Simulation summary

Crystal; Space group; System; Functional; Formation energy [eV/atom]; measured
CoGe; Pnma; -; DFT (r2SCAN); -0.1; -
CoFe3NbZr; R3m; -; DFT (r2SCAN); -0.1; -
PtPd3Ba2; R-3m; -; DFT (r2SCAN); -0.7; -
Be2CuFe; P4/mmm; nonmagnetic calculation; DFT (r2SCAN); 0.0; -
AuAgS; Cmcm; -; DFT (r2SCAN); -0.1; -
SrAcAlSnO6; R3; -; hybrid DFT (HSE06); -2.8; -
PrAgCl4; P3; -; r²SCAN+rVV10; -2.1; -
CaK2As2; Immm; -; r²SCAN+rVV10; -0.7; -
H3BO3; P-1; -; r²SCAN+D4; -1.6; H3BO3 (triclinic, P-1): formation enthalpy -1094.3 kJ/mol (298 K)
Zn2CuPd; Fm-3m; -; DFT-PBE; -0.3; -
Ni5Ca4N5; P4/m; -; r²SCAN+rVV10; -0.5; -
1T-TiSe2; P-3m1; -; DFT-PBEsol; -1.1; -